Relaxed structures from a DFT study of SiH3Cl adsorbed on Co/Si-terminated CoSi(100) precovered with 3.4 CH2CHCH2 per nm²

They can include metastable forms and reference structures, such as a clean host or a free molecule. Learned potentials proposed many of the starting structures, and made any amorphous part.

A slab (C12Co48H20Si48), relaxed in rev-vdW-DF2 with the first 48 atoms held:
128
Lattice="12.4992 0 0 -3.1248 9.3744 0 0 0 27.5" pbc="T T F"
Co 0 2.219 6
Co 6.25 2.219 6
Co 3.125 5.344 6
Co 9.374 5.344 6
Co 0 8.469 6
Co 6.25 8.469 6
Si 0.983 0 6.055
Si 7.232 0 6.055
Si 4.107 3.125 6.055
Si 10.357 3.125 6.055
Si 0.983 6.25 6.055
Si 7.232 6.25 6.055
Si 4.687 0.58 6.874
Si 10.937 0.58 6.874
Co 2.468 1.562 6.929
Co 8.718 1.562 6.929
Si 1.562 3.704 6.874
Si 7.812 3.704 6.874
Co -0.657 4.687 6.929
Co 5.593 4.687 6.929
Si -1.562 6.829 6.874
Si 4.687 6.829 6.874
Co 2.468 7.812 6.929
Co 8.718 7.812 6.929
Co 4.687 2.468 8.21
Co 10.937 2.468 8.21
Co 1.562 5.593 8.21
Co 7.812 5.593 8.21
Co -1.562 8.718 8.21
Co 4.687 8.718 8.21
Si 0.58 1.562 8.264
Si 6.829 1.562 8.264
Si 3.704 4.687 8.264
Si 9.954 4.687 8.264
Si 0.58 7.812 8.264
Si 6.829 7.812 8.264
Co 5.344 0 9.138
Co 11.594 0 9.138
Si 3.125 0.983 9.084
Si 9.374 0.983 9.084
Co 2.219 3.125 9.138
Co 8.469 3.125 9.138
Si 0 4.107 9.084
Si 6.25 4.107 9.084
Co -0.906 6.25 9.138
Co 5.344 6.25 9.138
Si 3.125 7.232 9.084
Si 9.374 7.232 9.084
Co 0.01 2.212 10.411
Co 6.267 2.237 10.423
Co 3.146 5.351 10.421
Co 9.377 5.357 10.418
Co 0.021 8.477 10.402
Co 6.279 8.489 10.421
Si 7.24 0.024 10.472
Si 4.113 3.117 10.503
Si 10.344 3.115 10.489
Si 7.231 6.248 10.506
Si 0.986 6.251 10.485
Si -2.143 9.363 10.491
Si 4.697 0.548 11.347
Si 10.965 0.551 11.319
Co 2.473 1.52 11.32
Si 1.568 3.697 11.278
Si 7.818 3.691 11.333
Co -0.641 4.637 11.286
Si -1.55 6.793 11.287
Si 4.717 6.82 11.295
Co 2.459 7.817 11.31
Co 8.716 1.546 11.39
Co 5.591 4.669 11.396
Co 8.735 7.779 11.384
Co 4.738 8.728 12.536
Co 4.696 2.41 12.591
Co 10.959 2.451 12.569
Co 1.631 5.625 12.594
Co 7.812 5.586 12.597
Co -1.508 8.672 12.559
Si 0.602 1.535 12.816
Si 3.745 4.651 12.821
Si 9.959 4.677 12.845
Si 0.607 7.824 12.847
Si 6.854 7.787 12.835
Si 6.831 1.53 12.869
Co 2.193 3.103 13.347
Co -0.836 6.143 13.337
Si 0.094 4.03 13.431
Si 3.236 7.17 13.393
Co 8.5 3.068 13.486
Co 5.305 6.238 13.547
Co 8.555 9.288 13.469
Si 9.518 0.866 13.596
Si 3.128 0.951 13.598
Si 6.338 3.982 13.641
Si 9.541 7.083 13.607
Co 2.302 9.201 13.58
C 12.156 0.465 15.409
C 9.008 0.955 15.449
C 8.344 2.29 15.438
C 9.047 3.504 15.445
C 3.186 0.504 15.48
H 0.726 0.602 15.536
C 5.742 4.195 15.483
C 5.779 5.687 15.477
C 4.635 6.505 15.518
C 9.305 7.3 15.521
C 8.487 8.549 15.476
C 1.3 9.036 15.468
C 5.689 0.249 15.576
H 10.134 3.51 15.563
H 4.715 3.811 15.582
H 8.309 0.15 15.694
H 11.57 1.338 15.691
H 7.301 2.306 15.734
H 6.744 6.146 15.707
H 1.181 7.969 15.68
H 7.429 8.431 15.723
H 5.724 1.322 15.772
H 8.543 4.406 15.795
H 3.672 6.042 15.77
H 4.748 7.54 15.842
H -0.808 9.297 15.804
H 8.799 6.461 16.014
H -2.204 7.442 15.98
H 3.393 9.042 15.974
H 3.289 1.396 16.118
H 9.844 0.918 16.157
H 6.373 3.763 16.273
